Compound & Space group & Functional & Result \\
\hline
Al5 Ni6 Zn1 & Cmmm & r²SCAN & Ni 3d PDOS at E$_{F}$ (states/eV/Ni atom) 0.51; Zn 3d PDOS at E$_{F}$ (states/eV/Zn atom) 0.012; Al 3p PDOS at E$_{F}$ (states/eV/Al atom) 0.27 \\
β-PtI2 & P21/c & HSE06 & calculated minimum direct band gap 2.01 eV; calculated E$_{g}$ (with SOC) 1.88 eV; calculated smallest direct gap including spin–orbit coupling (SOC) 1.91 eV \\